- Al5 W1 (#182), aluminum interstitial, Al-Al split interstitial on the Al site, lowest-energy configuration found: DFT (r2SCAN) relaxation volume (216-site supercell) 21.9 Å³
- fcc gold, substitutional manganese impurity: RPBE (remark: the same calculation in PBEsol missed its lab check) relaxation volume -2.3 Å³, slope of the formation energy with tensile biaxial strain in the (111) plane 10 meV/%, slope of the formation energy with tensile strain under uniaxial stress along [100] 1 meV/%